Calculated properties

At the r²SCAN+rVV10 level, monoclinic RbEuGeS4 (#4) shows a rubidium electric field gradient (Vzz) of 2.64 ×10²¹ V/m², a quadrupole asymmetry parameter for rubidium of 0.41, an absolute value of eQV_zz/h at the rubidium nucleus of 8.52 MHz, a highest pure quadrupole resonance frequency of rubidium of 4.38 MHz, a germanium electric field gradient (Vzz) of -2.53 ×10²¹ V/m² and a quadrupole asymmetry parameter for germanium of 0.65. At the r2SCAN level, tetragonal CoNiZn6 (#139) shows a plasma frequency of 5.65 eV, a root-mean-square Fermi velocity of 7.58 ×10⁵ m/s, an electrical resistivity times electron MFP of 12.4 ×10⁻¹⁶ Ω m², a lowest Drude plasma frequency of 5.43 eV, a max. plasma freq. of 5.76 eV and a ρλ product along the best axis of 12.0 ×10⁻¹⁶ Ω m². According to r²SCAN+rVV10, hexagonal CsK4CuAs2 (#194) has a first-order pressure coefficient of the electronic gap of 128 meV/GPa, a theoretical ∂Eg/∂(ln V) of -2.39 eV, a theoretical direct band gap deformation potential ∂Eg,dir/∂ln V of -2.81 eV and a bulk modulus B of 18.6 GPa. According to r2SCAN, monoclinic Y3CoPt (#14) has a magnitude of the spin contribution to the cobalt magnetic moment in the presence of SOC of 1.09 Bohr magnetons. According to r²SCAN + SOC, orthorhombic Mn5Co3 (#65) has a spin-only magnetisation of 1.67 T. At the r2SCAN level, orthorhombic YSc2S4 (#63) shows a wavelength at the reflectance minimum of 660 nm and a reflectance at the dip minimum of 10 %. At the r2SCAN level, cubic Rb2AgPbF6 (#225) shows a ΔHf of -2.36 eV/atom. According to HSE06, rhombohedral Li2MgPd3O8 (#166) has a theoretical VBM–CBM gap of 2.91 eV. At the r²SCAN+rVV10 level, NaAgBiCl5 (C2/c) shows a bismuth electric field gradient (Vzz) of -11.0 ×10²¹ V/m², a quadrupole asymmetry parameter for bismuth of 0.87, an absolute value of eQV_zz/h at the bismuth nucleus of 112 MHz and a highest pure quadrupole resonance frequency of bismuth of 17.4 MHz. According to r2SCAN, Ca2Pd8As (Amm2) has an imaginary part of the dielectric constant due to interband transitions at 3 eV of 9.8 and an imaginary part of the dielectric constant due to interband transitions at 5 eV of 4.5. According to r²SCAN+rVV10 shifted to the HSE06 gap, Ca2SnS4 (Cmmm) has a long-wavelength refractive index of 2.27, an ion-clamped dielectric constant of 5.16, a refractive index n (λ = 589 nm) of 2.44, a long-wavelength birefringence of 0.091, a Δn(589 nm) of 0.121 and a lowest photon energy with direct absorption coefficient α_dir ≥ 1 μm⁻¹ of 2.30 eV. At the r²SCAN+U level, Ce3UO8 (R-3m) shows a dNN(U–O) of 2.13 Å and a dNN(Ce–O) of 2.33 Å.